With PBEsol, we obtain for SrCaPd$_{4}$P$_{4}$ (Cmmm, no. 65) a mean Ca–neighbor distance (16 nearest neighbors) of 3.162 Å.